Calculated properties

Crystal & Symmetry & Case & Method & Remark & Result \\
\hline
CdGa4Sb4Se & R3m & F on Se's site, in the growth that favours it most & r2SCAN+rVV10 with HSE06 band edges & - & formation energy (charge +1, Fermi level at VBM) 1.06 eV; formation energy (charge -1, Fermi level at VBM) 1.80 eV \\
monoclinic aluminum selenide & Cc & Se on the Al site (SeAl), 4a (0, 0.07, 0), allowed μi giving the lowest defect ΔHf & r2SCAN with HSE06 band edges & further charges may be stable & formation energy (charge 0, Fermi level at VBM) 1.42 eV; formation energy (charge -1, Fermi level at VBM) 2.31 eV; formation energy (charge -2, Fermi level at VBM) 4.30 eV; formation energy (charge -3, Fermi level at VBM) 6.09 eV \\
tetragonal Al2CS & P-4m2 & Er on the Al site (ErAl), defect formation energy minimized over growth conditions & r2SCAN with HSE06 band edges & - & formation energy (charge +2, Fermi level at VBM) 1.92 eV; formation energy (charge +1, Fermi level at VBM) 2.02 eV; formation energy (charge 0, Fermi level at VBM) 2.73 eV \\
Mg2TeSe & I-42d & Mg vacancy, in the growth that favours it most & r2SCAN+rVV10 with HSE06 band edges & - & formation energy (charge +3, Fermi level at VBM) 1.52 eV; formation energy (charge +2, Fermi level at VBM) 1.23 eV; formation energy (charge +1, Fermi level at VBM) 2.08 eV; formation energy (charge 0, Fermi level at VBM) 2.67 eV; formation energy (charge -1, Fermi level at VBM) 3.44 eV; formation energy (charge -2, Fermi level at VBM) 5.38 eV \\
rocksalt barium telluride & - & Ba self-interstitial (Ba_i), defect formation energy minimized over growth conditions & r2SCAN+rVV10 with HSE06 band edges & further charges may be stable & formation energy (charge +2, Fermi level at VBM) -1.14 eV; formation energy (charge +1, Fermi level at VBM) 0.93 eV \\
rhombohedral GaAl3O6 & R-3 & Al on the Ga site (AlGa), defect formation energy minimized over growth conditions & r2SCAN with HSE06 band edges & Its formation energy is below zero at every Fermi level, so either the crystal takes up this defect in bulk, or a competing phase that would limit it isn't listed & formation energy (charge 0, Fermi level at VBM) -0.18 eV; formation energy (charge -2, Fermi level at VBM) 14.03 eV \\
Sr(SCN)2 & C2/c & Cl on S's site, in equilibrium with the phases into which the crystal would decompose & r2SCAN with HSE06 band edges & - & formation energy (charge +1, Fermi level at VBM) 1.21 eV; formation energy (charge 0, Fermi level at VBM) 3.12 eV; formation energy (charge -1, Fermi level at VBM) 4.30 eV \\
sapphire (aluminum oxide) & - & Ga on the Al site (GaAl), defect formation energy minimized over growth conditions & r2SCAN with HSE06 band edges & - & formation energy (charge 0, Fermi level at VBM) 0.28 eV; formation energy (charge -1, Fermi level at VBM) 8.13 eV; formation energy (charge -2, Fermi level at VBM) 15.48 eV \\